Simulation summary

C14 TmOs2 | r²SCAN | shear modulus μ: 51.9 GPa | modulus of elasticity: 145 GPa | Poisson ratio: 0.40 | volumetric mass density: 17.4 g cm⁻³ | B: 235 GPa | universal anisotropy: 0.10
Nb2VSi2 in P4/mbm, tetragonal | r²SCAN | logarithmic derivative of the magnetic moment with respect to volume: 3.74 | B: 193 GPa
Ba4Ag in P4/nbm, tetragonal | r²SCAN | average volume per atom: 54.1 Å³/atom
Ba2MnPd3As4 in P-4m2, tetragonal | r²SCAN | per-atom electron population of the occupied Ba(5p) states: 6.0 | occupied Ba 5p band centre relative to EF: -13.28 eV | per-atom electron population of the occupied Mn(3d) states: 5.5 | occupied Mn 3d band centre relative to EF: -3.39 eV | per-atom electron population of the occupied Pd(4d) states: 9.3 | occupied Pd 4d band centre relative to EF: -3.12 eV
NaCmTiO4 in P4/nmm, tetragonal | r²SCAN | average Bader volume per Na atom: 9.0 Å^3 | ⟨V_Bader⟩(Cm): 16.5 Å^3 | average Bader volume per Ti atom: 7.0 Å^3 | average Bader volume per O atom: 14.3 Å^3
TlSe-type InGaTe2 in I4/mcm, tetragonal | r2SCAN+rVV10 | Im ε_inter at ħω = 0.5 eV: 0.08 | Im ε_inter at ħω = 0.75 eV: 0.34 | Im ε_inter at ħω = 1 eV: 1.3 | Im ε_inter at ħω = 1.25 eV: 2.6 | Im ε_inter at ħω = 1.5 eV: 4.2 | Im ε_inter at ħω = 2 eV: 9.6
Ca2Mg5Si8O22(OH)2 in C2/m | r²SCAN | per-atom electron population of the occupied H(1s) states: 0.3 | VBM-referenced center of mass of the occupied H 1s partial DOS: -5.30 eV | per-atom electron population of the occupied Si(3p) states: 0.9 | VBM-referenced center of mass of the occupied Si 3p partial DOS: -4.53 eV | per-atom electron population of the occupied O(2p) states: 5.3 | VBM-referenced center of mass of the occupied O 2p partial DOS: -2.60 eV
CaSn3S4 in Cmmm | r²SCAN | Im ε_inter at ħω = 0.5 eV: 4.7 | Im ε_inter at ħω = 0.75 eV: 4.9 | Im ε_inter at ħω = 1 eV: 5.4 | Im ε_inter at ħω = 1.25 eV: 6.6 | Im ε_inter at ħω = 1.5 eV: 8.7 | Im ε_inter at ħω = 2 eV: 11
La3FeC4 in C2/m, monoclinic | r²SCAN | shear modulus μ: 34.5 GPa | modulus of elasticity: 91.6 GPa | Poisson ratio: 0.33 | volumetric mass density: 6.25 g cm⁻³ | B: 86.3 GPa | universal anisotropy: 3.5
VCr3Al2C2 in P3m1, trigonal | r²SCAN | largest magnetic moment from the spin density integrated over an atomic sphere: 1.47 Bohr magnetons
RhAl2 in Fd-3m, cubic | r²SCAN | bulk modulus B0: 142 GPa
Fr2TiS3 in Cmcm, orthorhombic | r2SCAN+rVV10 shifted to the HSE06 gap | refractive index n along [100] at λ = 589 nm: 2.27 | n (E ∥ b, λ = 589 nm): 2.36 | refractive index n in the crystallographic c direction at λ = 589 nm: 2.92
Ba3Fe2O5Br2 in I213 | r²SCAN | Néel temperature: 597 K | TMF: 1150 K | TCW: -1120 K | spin-wave bandwidth: 128 meV | spin-wave velocity along the fastest direction: 40 km s⁻¹
FeAl2 in Cmcm, orthorhombic | r²SCAN | net magnetic moment μ: 0.54 μB/atom
C11H12N4O8Zn2 in P-1, triclinic | r2SCAN+rVV10 shifted to the HSE06 gap | direct optical absorption onset E_onset at 1 μm⁻¹: 3.24 eV | calculated excess of the optical onset over the energy gap: 0.01 eV | direct optical absorption onset E_onset at 10 μm⁻¹: 4.43 eV | direct contribution to the absorption coefficient at 589 nm: 0.00 per μm | photovoltaic efficiency limit of a 0.5 μm film from direct optical transitions: 1.3 %
Mg15In4Al in P4/mmm | r²SCAN | λ at the reflectance dip: 550 nm | R at the reflectance dip: 81 %
Sc6Sb3As2Se in C2/m, monoclinic | r²SCAN | 3d-projected local density of states at the Fermi level per eV per scandium atom: 0.36 | 5s-projected local density of states at the Fermi level per eV per antimony atom: 0.001 | 5p-projected local density of states at the Fermi level per eV per antimony atom: 0.087 | 4s-projected local density of states at the Fermi level per eV per arsenic atom: 0.001 | 4p-projected local density of states at the Fermi level per eV per arsenic atom: 0.053 | 4p-projected local density of states at the Fermi level per eV per selenium atom: 0.042
Cu2MnSiSe4 in I-42m, tetragonal | r²SCAN | ratio of bulk to shear moduli (K/G): 2.67 | longitudinal speed of sound: 4.50 km s⁻¹ | transverse speed of sound: 2.25 km s⁻¹ | vm: 2.52 km s⁻¹ | T_Debye: 269 K | κL,min: 0.64 W m-1 K-1
CuMg3O4 in Cmmm | HSE | calculated lowest direct bandgap: 3.10 eV
(NH4)2MoS4 in Pnma, orthorhombic | r2SCAN+rVV10 | convex hull distance ΔE_hull: 22 meV/atom | E_coh per atom: 3.56 eV/atom | volumetric mass density: 2.16 g cm⁻³
InSnVBr6 in P312, trigonal | r2SCAN+U+rVV10 | effective mass of electrons: 3.20 mₑ
KGaOS in Pmc2_1, orthorhombic | r2SCAN shifted to the HSE06 gap | refractive index extrapolated to infinite wavelength: 1.86 | high-frequency dielectric constant: 3.47 | RI at 589 nm: 1.91 | birefringence in the long-wavelength limit: 0.178 | birefringence Δn at 589 nm: 0.214 | Abbe coefficient: 23
Nd2Ni2Al in Immm, orthorhombic | r²SCAN | DOS(EF): 0.68 per eV per atom
Mn4Ir7Ge6 in Im-3m, cubic | r²SCAN | C11: 339 GPa | C12: 121 GPa | C44: 73.2 GPa